Calculated properties

a free-standing (100) film of 6 cation layers cut from antipolar orthorhombic (Pbca) HfO2, indexed on a 10.0 × 5.2 × 5.0 Å cell, 1×2 cell, bare / HSE06 on r2SCAN+rVV10 geometries (remark: this method missed its lab check; the k-mesh can miss a band edge) / ionisation energy (from the bulk band edge, mean of both faces) 8.71 eV
a free-standing (100) film of 6 cation layers cut from antipolar orthorhombic (Pbca) ZrO2, indexed on a 10.1 × 5.3 × 5.1 Å cell, with 1 × (O replaced by 2 Cl) on each face per 27 Å² cell / r2SCAN+rVV10 (remark: not checked against measurements; the k-mesh can miss a band edge) / ionisation energy (mean of both faces) 7.82 eV / electron affinity (mean of both faces) 4.69 eV / computed band gap (counting any surface states) 3.13 eV
slab model of the monoclinic Hf0.5Zr0.5O2 (100) surface (P21/c, free-standing, 6 cation layers), alternating Hf and Zr planes, +3% biaxial strain, clean surfaces / one-shot HSE06 on r2SCAN+rVV10 orbitals and geometries (remark: this method missed its lab check; the k-mesh can miss a band edge) / ionisation energy (from the bulk band edge, mean of both faces) 8.54 eV